Computed values

| Crystal | Symmetry | System | Method | Remark | Result |
|---|---|---|---|---|---|
| V3SiC | Pnma | (001) surface, 16.7 Å film | HSE06 | - | DOS within ~0.2 eV of E_F 0.358 states/eV per atom |
| tantalum molybdenum nitride TaMoN | P4/nmm, No. 129 | (101)-oriented surface, 5.7 Å film | r2SCAN+SOC | - | DOS within ~0.2 eV of E_F 0.685 states/eV per atom |
| WCr | Imma | (001) surface, 4.3 Å film | LDA | - | DOS within ~0.2 eV of E_F 1.194 states/eV per atom |
| hafnium indium nitride Hf6InN | R-3, No. 148 | (11-20)-oriented surface, 12.6 Å film | r2SCAN | - | DOS within ~0.2 eV of E_F 0.847 states/eV per atom |
| Mg-La-Pt-Cu compound Mg4La2PtCu | Amm2, No. 38 | (010)-oriented surface, 4.3 Å film | r2SCAN | - | DOS within ~0.2 eV of E_F 0.573 states/eV per atom |
| Ag-In compound Ag8In | I4/mmm, No. 139 | (100)-oriented surface, 8.7 Å film | r2SCAN | - | DOS within ~0.2 eV of E_F 0.311 states/eV per atom |
| ZrNbNiP | P21/m | (010) surface, 3.6 Å film | LDA | - | DOS within ~0.2 eV of E_F 0.846 states/eV per atom |
| hafnium titanium silicide HfTiSi4 | Pmma, No. 51 | (110)-oriented surface, 7.6 Å film | r2SCAN | - | DOS within ~0.2 eV of E_F 0.377 states/eV per atom |
| Ca-Pd-Ag compound Ca5PdAg4 | P4/mmm, No. 123 | (101)-oriented surface, 7.1 Å film | optB88-vdW | - | DOS within ~0.2 eV of E_F 0.466 states/eV per atom |
| calcium gold tin nitride Ca4AuSnN2 | Amm2, No. 38 | (110)-oriented surface, 7.1 Å film | r2SCAN | - | DOS within ~0.2 eV of E_F 0.441 states/eV per atom |
| V2SnO6 | P-31m | - | PBEsol | - | DOS within ~0.2 eV of E_F 0.535 states/eV per atom; near-E_F spin polarization 68.93 %; maximum local spin moment 0.696 μB |
| BaInTeO6 | P312, No. 149 | - | r2SCAN | - | DOS within ~0.2 eV of E_F 1.053 states/eV per atom |
| molybdenum nitride Mo3N2 | R-3m, No. 166 | (10-11)-oriented surface, 4.9 Å film | mBEEF | - | DOS within ~0.2 eV of E_F 0.489 states/eV per atom |
| Sc-Pt-Ni-Sn compound ScPtNiSn | F-43m, No. 216 | (110)-oriented surface, 6.8 Å film | PBEsol | - | DOS within ~0.2 eV of E_F 0.583 states/eV per atom |
| Mn | P63/mmc | (10-10) surface, 8.5 Å film | PBEsol | doubtful | DOS within ~0.2 eV of E_F 1.175 states/eV per atom; near-E_F spin polarization 5.03 %; maximum local spin moment 2.250 μB |
| RuIr3 | P4/mmm | (110) surface, 5.7 Å film | mBEEF | doubtful | DOS within ~0.2 eV of E_F 1.208 states/eV per atom |
| Ru-Ni compound RuNi4 | I4/m, No. 87 | - | MGGAC | - | DOS within ~0.2 eV of E_F 1.334 states/eV per atom |
| Au-Sn compound Au3Sn4 | - | (100)-oriented film, about 8 Å thick (on the ordered crystal's own axes) | r2SCAN | - | DOS within ~0.2 eV of E_F 0.483 states/eV per atom |
| iridium tin sulfide IrSnS4 | P2/m, No. 10 | 2D sheet, 1 layer | r2SCAN+D3(BJ) | - | DOS within ~0.2 eV of E_F 0.891 states/eV per atom |
| titanium cobalt sulfide Ti3CoS6 | R-3, No. 148 | (11-20)-oriented surface, 5.7 Å film | LDA | - | DOS within ~0.2 eV of E_F 0.561 states/eV per atom |
| Zr-Ni-Zn compound Zr2NiZn3 | - | (10-10)-oriented film, about 9 Å thick (on the ordered crystal's own axes), with Hg for the outermost Zn | HSE12 | - | DOS within ~0.2 eV of E_F 0.428 states/eV per atom; near-E_F spin polarization 4.40 %; maximum local spin moment 0.849 μB |
| Rh3Sn4 | - | (100) film, about 12 Å thick | rVV10 | doubtful | DOS within ~0.2 eV of E_F 0.488 states/eV per atom |
| scandium zirconium nitride Sc2ZrN3 | - | (001)-oriented film, about 10 Å thick ({110} on the underlying cubic axes), with Y for the outermost Sc | HSE06 | - | DOS within ~0.2 eV of E_F 0.374 states/eV per atom |
| NiZrP2 | P4/nmm | (100) surface, 5.4 Å film | PBEsol | - | DOS within ~0.2 eV of E_F 0.656 states/eV per atom |